Computed values

r2SCAN gives YCu2In3 (No. 191) an unscreened free-carrier plasma energy ħω_p of 4.41 eV, a lowest bare plasma energy over all polarisations of 4.25 eV, a lowest plasmon energy of 12.34 eV, a plasmonic quality factor −ε_1/ε_2 at 633 nm of 0.28, a solar-weighted absorptance of an optically thick sample of 38 % and a visible transmittance T_vis at a film thickness of 10 nm of 18 %.
r2SCAN gives TiNb2In (No. 123) an unscreened free-carrier plasma energy ħω_p of 4.17 eV, a lowest bare plasma energy over all polarisations of 3.51 eV, a lowest plasmon energy of 18.14 eV, a plasmonic quality factor −ε_1/ε_2 at 633 nm of 0.01, a solar-weighted absorptance of an optically thick sample of 39 % and a visible transmittance T_vis at a film thickness of 10 nm of 18 %.
r2SCAN gives La3Ru8P8 (No. 123) an unscreened free-carrier plasma energy ħω_p of 2.94 eV, a lowest plasmon energy of 17.22 eV, a solar-weighted absorptance of an optically thick sample of 51 %, a visible transmittance T_vis at a film thickness of 10 nm of 28 %, a width of the hyperbolic frequency range of 0.00 eV and an interband ε_2 averaged over 800–2500 nm of 21.
r²SCAN+rVV10 predicts that CdPdBr5 (No. 15) has an unscreened free-carrier plasma energy ħω_p of 2.22 eV, a lowest bare plasma energy over all polarisations of 0.21 eV, a lowest plasmon energy of 2.50 eV, an extent of the optically clear region above the plasmon energy of 1.21 eV, a solar-weighted absorptance of an optically thick sample of 66 % and a visible transmittance T_vis at a film thickness of 10 nm of 63 %.
r2SCAN gives BaCaCuGe3 (No. 69) an unscreened free-carrier plasma energy ħω_p of 1.79 eV, a lowest bare plasma energy over all polarisations of 1.44 eV, a lowest plasmon energy of 12.10 eV, a solar-weighted absorptance of an optically thick sample of 57 %, a visible transmittance T_vis at a film thickness of 10 nm of 27 % and a width of the hyperbolic frequency range of 0.00 eV.
r2SCAN gives YCuAuGa2 (No. 129) an unscreened free-carrier plasma energy ħω_p of 5.92 eV, a lowest bare plasma energy over all polarisations of 5.47 eV, a lowest plasmon energy of 13.19 eV, a plasmonic quality factor −ε_1/ε_2 at 633 nm of 0.72, a solar-weighted absorptance of an optically thick sample of 35 % and a visible transmittance T_vis at a film thickness of 10 nm of 33 %.
r2SCAN gives SrCa4Au5 (No. 123) an unscreened free-carrier plasma energy ħω_p of 6.10 eV, a lowest bare plasma energy over all polarisations of 5.90 eV, a lowest plasmon energy of 10.79 eV, a plasmonic quality factor −ε_1/ε_2 at 633 nm of 1.1, a solar-weighted absorptance of an optically thick sample of 32 % and a visible transmittance T_vis at a film thickness of 10 nm of 60 %.
r2SCAN gives Y2NbRh3 (No. 166) an unscreened free-carrier plasma energy ħω_p of 4.88 eV, a lowest bare plasma energy over all polarisations of 4.74 eV, a lowest plasmon energy of 11.09 eV, a solar-weighted absorptance of an optically thick sample of 42 %, a visible transmittance T_vis at a film thickness of 10 nm of 21 % and a width of the hyperbolic frequency range of 0.00 eV.
r2SCAN gives La3Al2Sn4 (No. 12) an unscreened free-carrier plasma energy ħω_p of 3.54 eV, a lowest bare plasma energy over all polarisations of 2.95 eV, a lowest plasmon energy of 12.81 eV, a solar-weighted absorptance of an optically thick sample of 45 %, a visible transmittance T_vis at a film thickness of 10 nm of 30 % and a width of the hyperbolic frequency range of 0.00 eV.
r2SCAN gives La2RhPd3Al4 (No. 115) an unscreened free-carrier plasma energy ħω_p of 4.00 eV, a lowest bare plasma energy over all polarisations of 2.69 eV, a lowest plasmon energy of 12.81 eV, a plasmonic quality factor −ε_1/ε_2 at 633 nm of 0.40, a solar-weighted absorptance of an optically thick sample of 36 % and a visible transmittance T_vis at a film thickness of 10 nm of 33 %.
r2SCAN gives antiperovskite Ce3InC an unscreened free-carrier plasma energy ħω_p of 1.91 eV, a lowest plasmon energy of 11.99 eV, a solar-weighted absorptance of an optically thick sample of 48 %, a visible transmittance T_vis at a film thickness of 10 nm of 30 % and an interband ε_2 averaged over 800–2500 nm of 33.
r2SCAN predicts that Sr2Ir2Ge (C2/c) has an unscreened free-carrier plasma energy ħω_p of 1.81 eV, a lowest bare plasma energy over all polarisations of 1.15 eV, a lowest plasmon energy of 12.19 eV, a solar-weighted absorptance of an optically thick sample of 54 %, a visible transmittance T_vis at a film thickness of 10 nm of 29 % and a width of the hyperbolic frequency range of 0.00 eV.
r2SCAN predicts that La2TaPt3Si4 (No. 115) has an unscreened free-carrier plasma energy ħω_p of 3.18 eV, a lowest bare plasma energy over all polarisations of 1.38 eV, a lowest plasmon energy of 16.22 eV, a solar-weighted absorptance of an optically thick sample of 48 %, a visible transmittance T_vis at a film thickness of 10 nm of 26 % and a width of the hyperbolic frequency range of 0.12 eV.
r2SCAN gives SrYIn2 (No. 123) an unscreened free-carrier plasma energy ħω_p of 4.60 eV, a lowest plasmon energy of 11.61 eV, a plasmonic quality factor −ε_1/ε_2 at 633 nm of 0.11, a solar-weighted absorptance of an optically thick sample of 40 %, a visible transmittance T_vis at a film thickness of 10 nm of 19 % and a width of the hyperbolic frequency range of 0.00 eV.
r²SCAN+rVV10 gives La6Sb2As3Se (No. 12) an unscreened free-carrier plasma energy ħω_p of 2.71 eV, a lowest bare plasma energy over all polarisations of 2.59 eV, a lowest plasmon energy of 0.78 eV, an extent of the optically clear region above the plasmon energy of 0.25 eV, a solar-weighted absorptance of an optically thick sample of 67 % and a visible transmittance T_vis at a film thickness of 10 nm of 47 %.
r2SCAN predicts that La5Ru2Ga (I4/mcm) has an unscreened free-carrier plasma energy ħω_p of 2.33 eV, a lowest bare plasma energy over all polarisations of 2.01 eV, a lowest plasmon energy of 11.15 eV, a plasmonic quality factor −ε_1/ε_2 at 633 nm of 0.26, a solar-weighted absorptance of an optically thick sample of 37 % and a visible transmittance T_vis at a film thickness of 10 nm of 19 %.
r2SCAN predicts that SrMgAgSn2 (I-4m2) has an unscreened free-carrier plasma energy ħω_p of 4.16 eV, a lowest bare plasma energy over all polarisations of 3.47 eV, a lowest plasmon energy of 11.98 eV, a solar-weighted absorptance of an optically thick sample of 51 %, a visible transmittance T_vis at a film thickness of 10 nm of 28 % and a width of the hyperbolic frequency range of 0.29 eV.
r2SCAN predicts that YPd3Ge2 (No. 194) has an unscreened free-carrier plasma energy ħω_p of 5.30 eV, a lowest bare plasma energy over all polarisations of 3.18 eV, a lowest plasmon energy of 14.18 eV, a plasmonic quality factor −ε_1/ε_2 at 633 nm of 0.64, a solar-weighted absorptance of an optically thick sample of 35 % and a visible transmittance T_vis at a film thickness of 10 nm of 40 %.
r2SCAN gives Mg5Ag4Sn (P4/mmm) an unscreened free-carrier plasma energy ħω_p of 7.33 eV, a lowest bare plasma energy over all polarisations of 6.21 eV, a lowest plasmon energy of 9.36 eV, a plasmonic quality factor −ε_1/ε_2 at 633 nm of 1.5, a solar-weighted absorptance of an optically thick sample of 16 % and a visible transmittance T_vis at a film thickness of 10 nm of 24 %.
r2SCAN gives Sr4Mg3Ir2 (No. 12) an unscreened free-carrier plasma energy ħω_p of 2.59 eV, a lowest bare plasma energy over all polarisations of 2.23 eV, a lowest plasmon energy of 8.09 eV, a plasmonic quality factor −ε_1/ε_2 at 633 nm of 0.45, a solar-weighted absorptance of an optically thick sample of 44 % and a visible transmittance T_vis at a film thickness of 10 nm of 43 %.
r2SCAN gives ScNi5Ge2 (No. 71) an unscreened free-carrier plasma energy ħω_p of 3.11 eV, a lowest bare plasma energy over all polarisations of 2.91 eV, a lowest plasmon energy of 17.37 eV, a plasmonic quality factor −ε_1/ε_2 at 633 nm of 0.45, a solar-weighted absorptance of an optically thick sample of 39 % and a visible transmittance T_vis at a film thickness of 10 nm of 30 %.
r2SCAN predicts that BaHf2CuP4 (No. 63) has an unscreened free-carrier plasma energy ħω_p of 2.62 eV, a lowest bare plasma energy over all polarisations of 1.78 eV, a lowest plasmon energy of 14.81 eV, a solar-weighted absorptance of an optically thick sample of 57 %, a visible transmittance T_vis at a film thickness of 10 nm of 30 % and a width of the hyperbolic frequency range of 0.00 eV.
r2SCAN predicts that G-phase Zr6Ni7Al16 has an unscreened free-carrier plasma energy ħω_p of 2.46 eV, a lowest plasmon energy of 17.70 eV, a solar-weighted absorptance of an optically thick sample of 45 %, a visible transmittance T_vis at a film thickness of 10 nm of 17 % and an interband ε_2 averaged over 800–2500 nm of 28.
r2SCAN predicts that CoNiZnAl (No. 216) has an unscreened free-carrier plasma energy ħω_p of 4.83 eV, a lowest plasmon energy of 17.01 eV, a plasmonic quality factor −ε_1/ε_2 at 633 nm of 0.40, a solar-weighted absorptance of an optically thick sample of 42 %, a visible transmittance T_vis at a film thickness of 10 nm of 31 % and an interband ε_2 averaged over 800–2500 nm of 24.
r²SCAN+rVV10 gives La8As3Se4S (No. 166) an unscreened free-carrier plasma energy ħω_p of 3.91 eV, a lowest bare plasma energy over all polarisations of 3.65 eV, a lowest plasmon energy of 1.63 eV, an extent of the optically clear region above the plasmon energy of 0.12 eV, a solar-weighted absorptance of an optically thick sample of 55 % and a visible transmittance T_vis at a film thickness of 10 nm of 73 %.
r2SCAN predicts that PtAu2In6 (No. 71) has an unscreened free-carrier plasma energy ħω_p of 7.35 eV, a lowest bare plasma energy over all polarisations of 7.18 eV, a lowest plasmon energy of 10.85 eV, a plasmonic quality factor −ε_1/ε_2 at 633 nm of 0.34, a solar-weighted absorptance of an optically thick sample of 26 % and a visible transmittance T_vis at a film thickness of 10 nm of 22 %.
r2SCAN gives Ni3InGe2 (No. 191) an unscreened free-carrier plasma energy ħω_p of 4.76 eV, a lowest bare plasma energy over all polarisations of 3.36 eV, a lowest plasmon energy of 15.54 eV, a plasmonic quality factor −ε_1/ε_2 at 633 nm of 0.42, a solar-weighted absorptance of an optically thick sample of 41 % and a visible transmittance T_vis at a film thickness of 10 nm of 35 %.
r2SCAN predicts that YAgAl3 (I-4m2) has an unscreened free-carrier plasma energy ħω_p of 4.16 eV, a lowest bare plasma energy over all polarisations of 3.36 eV, a lowest plasmon energy of 13.70 eV, a solar-weighted absorptance of an optically thick sample of 43 %, a visible transmittance T_vis at a film thickness of 10 nm of 19 % and a width of the hyperbolic frequency range of 0.00 eV.
r2SCAN predicts that Pd2AuTe3 (No. 164) has an unscreened free-carrier plasma energy ħω_p of 3.07 eV, a lowest bare plasma energy over all polarisations of 2.51 eV, a lowest plasmon energy of 16.04 eV, a plasmonic quality factor −ε_1/ε_2 at 633 nm of 0.41, a solar-weighted absorptance of an optically thick sample of 34 % and a visible transmittance T_vis at a film thickness of 10 nm of 17 %.
r2SCAN gives Ca3Ni3Ge (Cmcm) an unscreened free-carrier plasma energy ħω_p of 3.04 eV, a lowest bare plasma energy over all polarisations of 1.81 eV, a lowest plasmon energy of 12.25 eV, a plasmonic quality factor −ε_1/ε_2 at 633 nm of 0.33, a solar-weighted absorptance of an optically thick sample of 41 % and a visible transmittance T_vis at a film thickness of 10 nm of 35 %.
r2SCAN predicts that Sr2AuIn (P21/m) has an unscreened free-carrier plasma energy ħω_p of 3.27 eV, a lowest bare plasma energy over all polarisations of 2.01 eV, a lowest plasmon energy of 3.98 eV, an extent of the optically clear region above the plasmon energy of 0.00 eV, a plasmonic quality factor −ε_1/ε_2 at 633 nm of 1.0 and a solar-weighted absorptance of an optically thick sample of 37 %.
r2SCAN predicts that PtInSb (No. 129) has an unscreened free-carrier plasma energy ħω_p of 5.57 eV, a lowest bare plasma energy over all polarisations of 4.74 eV, a lowest plasmon energy of 13.85 eV, a plasmonic quality factor −ε_1/ε_2 at 633 nm of 0.09, a solar-weighted absorptance of an optically thick sample of 40 % and a visible transmittance T_vis at a film thickness of 10 nm of 29 %.